Simulation summary

formula, functional, C-N bond length within the adsorbate [Å], N-Si bond length within the adsorbate [Å], longest Si-F bond length within the adsorbate [Å]
SiF3N(CH3)2 adsorbate on the Co/Si-terminated CoSi2(110) facet, rev-vdW-DF2, 1.50, 1.75, 1.59